## hexagonal aluminum diboride [P6/mmm], in the unit cell of MgB2
PET-OMAD-S (machine-learned potential) results
bulk modulus B0: 122 GPa
measured: unstrained AlB2 (P6/mmm): bulk modulus 170 GPa

## hexagonal CoMoGe [P-62m]
PET-OMat-S (machine-learned potential) results
bulk modulus B0: 204 GPa

## trigonal HgCd2SeTe2 [P3m1]
Stillinger-Weber (force field) results
bulk modulus B0: 46 GPa

## tetragonal Cu2NbTi [P4mm]
SevenNet-0 (machine-learned potential) results
bulk modulus B0: 164 GPa

## CdNaO2 [P4/mmm]
SevenNet-0 (machine-learned potential) results
bulk modulus B0: 73 GPa

## rhombohedral Sn2Ge3Si3 [R3m]
PET-OMAD-S (machine-learned potential) results
bulk modulus B0: 63 GPa

## tetragonal AlCdS2F [P4/mmm]
PET-MAD-S 1.6 (machine-learned potential) results
bulk modulus B0: 103 GPa

## orthorhombic TiCrCuSe4 [Ima2]
MACE-MPA-0 (machine-learned potential) results
remark: doubtful
bulk modulus B0: 67 GPa

## In2CN [R-3m], on the lattice of Sc2CN
PET-OMat-S (machine-learned potential) results
bulk modulus B0: 221 GPa

## cubic Tl3Pr [Pm-3m]
DFT (PBE) results
remark: not the ground state
bulk modulus B0: 41 GPa

## monoclinic AlGaIn2Sb4 [Cm]
DFT (PBEsol) results
bulk modulus B0: 46 GPa

## orthorhombic SnCu3Pt3Sb [Pmm2]
SevenNet-l3i5 (machine-learned potential) results
bulk modulus B0: 129 GPa

## trigonal SnSSe [P3m1], in the unit cell of GeSSe
PBE+D3(BJ) results
bulk modulus B0: 73 GPa

## cubic AlAgK2Cl6 [Fm-3m]
DFT-LDA results
bulk modulus B0: 43 GPa

## Hg4Se3Te [Pmm2]
DFT-LDA results
bulk modulus B0: 54 GPa

## cubic BTO
PET-OMAD-S (machine-learned potential) results
bulk modulus B0: 171 GPa
measured: bulk modulus 200 GPa (cubic perovskite)